Simulation summary

HSE06@PBE predicts that ordered Mo₀.₅W₀.₅O₃ (space group P4mm) ((001)-plane biaxial strain: +1.5%) has a computed smallest direct gap of 1.781 eV.